At the r²SCAN ΔSCF on r²SCAN+rVV10 geometries level, a surface Hf atom (bonded to 6 O, and to F of the adsorbate; 1.6 Å below the adsorbate-free surface's top heavy atom) beside intact adsorbed SiF2 on hydroxylated monoclinic HfO2(-111), with 2.3 terminal OH and 2.3 bridging OH per nm² (coverage 0.76 per nm²) (remark: its lab check passed, but had no case like this; less sure for a transition metal in a compound) shows a hafnium 4f7/2 core-electron binding energy shift (ΔCEBE) from the same level in the substrate of 0.41 eV, an initial-state component of the Hf 4f7/2 binding energy shift with respect to the substrate line of 0.30 eV and a final-state term of ΔEB(Hf 4f7/2) relative to the substrate peak of 0.11 eV.